Calculated properties

* YPdGa (#189): PET-MAD-S 1.6 (machine-learned potential) C44 50.90 GPa, Hill-averaged Poisson ratio 0.343, isotropic aggregate VP 4.232 km s⁻¹, polycrystalline transverse sound velocity 2.068 km s⁻¹, ΘD (elastic) 256.5 K
* V₂TiMoS₈ (#25): optB86b-vdW total magnetic moment per atom 0.09 μ_B/atom